First-principles data

Formula; System; Method; Remark; Result
β-Si3N4(0001) surface with 6.0 NH2/nm² and 6.0 NH/nm²; reaction N-H* + HfCl4 → N-HfCl3* + HCl (first ligand exchange), 1.50 nm² cell; ωB97M-V//r2SCAN+rVV10; "r2SCAN+rVV10 missed its lab check on barriers; a higher saddle may lie on the way; a lower path may exist"; activation barrier, largest rise from a minimum to a saddle 0.83 eV
F-Si(110) surface with each top Si atom singly terminated; etch step (*Si)(*SiF)2SiF + HCl(g) → (*Si)(*SiF)SiClF + *SiHF (HCl breaking the Si-Si chain bond), 1.25 nm² cell; HSE06-D3(BJ)//r2SCAN+rVV10 with a ωB97M-V cluster correction; r2SCAN+rVV10 missed its lab check on barriers; "energy barrier from the adsorbed reactants to the transition state 2.19 eV; transition-state energy relative to the separated reactants 1.99 eV; ΔE‡_rev 1.88 eV; largest energy rise from any state to a later one on the reaction profile (overall barrier) 2.19 eV"
low quartz SiO2(10-10) with 7.6 vicinal silanols per square nanometre; "etch step (*O)2SiF2 + HF(g) + NH3(g) → (*O)SiF3 + *OH + NH3(g) (HF breaking the Si-O back bond, with NH3 as the proton's relay; once the site has reacted with 1 HF), 1.31 nm² cell"; HSE06-D3(BJ)//r2SCAN+rVV10; "r2SCAN+rVV10 missed its lab check on barriers; a lower path may exist; a proton is already shared or passed in the adsorbed state"; energy barrier from the adsorbed reactants to the transition state 1.18 eV
otherwise clean In0.5Ga0.5As(110); reaction H* + H* → H2(g) (recombinative desorption) at two bonded surface atoms (Ga-H and As-H), 1.46 nm² cell; ωB97M-V//r2SCAN+rVV10; "r2SCAN+rVV10 missed its lab check on barriers; a higher saddle may lie on the way; one random arrangement of the alloy"; "reaction barrier 1.58 eV; Eb,rev referenced to the adsorbed products 1.55 eV"